HSE06 hybrid DFT run on ScZr2In3 (space group Cmmm), Ti substituting for Sc, 1 in 6 finished: D(E) averaged from about 0.4 eV below to about 0.4 eV above E_F = 0.488 states/eV per atom, near-E_F spin polarization = -6.90 %, highest spin magnetic moment among all atomic sites = 1.442 Bohr magnetons
r²SCAN+D4 run on NiAs-type AlP (space group P63/mmc) finished: D(E) averaged from about 0.4 eV below to about 0.4 eV above E_F = 0.146 states/eV per atom
r2SCAN meta-GGA run on Zr5TaC2N4 (space group P-6m2), neutral N vacancy (6-fold site), 48-atom cell finished: D(E) averaged from about 0.4 eV below to about 0.4 eV above E_F = 0.256 states/eV per atom
GGA-PBEsol run on ZrIrCuAl (space group F-43m, #216) finished: D(E) averaged from about 0.4 eV below to about 0.4 eV above E_F = 0.609 states/eV per atom
r²SCAN+SOC run on Sc4ZnN3 (space group P63/mmc, #194), yttrium replacing scandium (6-fold site), with 12.5% yttrium finished: D(E) averaged from about 0.4 eV below to about 0.4 eV above E_F = 0.378 states/eV per atom
DFT-LDA run on Sc8SiAs3Te4 (space group R-3m, #166), neutral silicon-on-tellurium antisite (site 2 of 2), 32 atoms/cell finished: D(E) averaged from about 0.4 eV below to about 0.4 eV above E_F = 0.349 states/eV per atom
HISS run on ordered Ta0.2Nb1.8C (space group P3m1, #156), silicon replacing carbon (site 5 of 5), with 20% silicon finished: D(E) averaged from about 0.4 eV below to about 0.4 eV above E_F = 0.302 states/eV per atom
r²SCAN+SOC run on Y6ZnTe3S2 (space group C2/m, #12) finished: D(E) averaged from about 0.4 eV below to about 0.4 eV above E_F = 0.392 states/eV per atom
SCAN run on C15 NbCr2 (space group Fd-3m, #227), iridium replacing chromium, 1/16 substitution finished: D(E) averaged from about 0.4 eV below to about 0.4 eV above E_F = 1.121 states/eV per atom
r2SCAN meta-GGA run on Ca3Pd4Sn2 (space group C2/m, #12), silicon replacing tin, 1/8 substitution (remark: doubtful) finished: D(E) averaged from about 0.4 eV below to about 0.4 eV above E_F = 0.421 states/eV per atom
rVV10 run on U4ReOsAl6 (space group P-3m1, #164) finished: D(E) averaged from about 0.4 eV below to about 0.4 eV above E_F = 1.579 states/eV per atom, near-E_F spin polarization = 52.24 %, highest spin magnetic moment among all atomic sites = 2.052 Bohr magnetons
HSE12s run on HfTa5W6 (space group C2/m, #12) finished: D(E) averaged from about 0.4 eV below to about 0.4 eV above E_F = 0.772 states/eV per atom
mTASK run on RhNiP (space group P4/nmm, #129) finished: D(E) averaged from about 0.4 eV below to about 0.4 eV above E_F = 0.157 states/eV per atom
r²SCAN+SOC run on Ag4GaSn (space group C2/m, #12), neutral boron interstitial, 24 atoms/cell finished: D(E) averaged from about 0.4 eV below to about 0.4 eV above E_F = 0.286 states/eV per atom
WC run on LaFe2Ga9 (space group P6/mmm, #191), neutral gallium vacancy (10-fold site), 24 atoms/cell finished: D(E) averaged from about 0.4 eV below to about 0.4 eV above E_F = 0.550 states/eV per atom
r²SCAN+SOC run on HfWSi (space group Pnma, #62), gallium replacing tungsten, 1/8 substitution finished: D(E) averaged from about 0.4 eV below to about 0.4 eV above E_F = 0.367 states/eV per atom